Calculated properties

Task: estimate the HSE06 result for substitutional Zn paired with the Cu interstitial in c-silicon (charge +1, spin 1, about C3v symmetry, nucleus: Si with 1 Zn at 2.27 Å and 3 Si at 2.33 Å, 4.11 Å from the atom with the most spin) (remark: the ground state is unsure; probably depends on the cell's size; the isotropic part lacks core polarization).
Answer: isotropic hyperfine constant a(²⁹Si) 6.37 MHz and b(²⁹Si) (A∥ = a + 2b) 0.92 MHz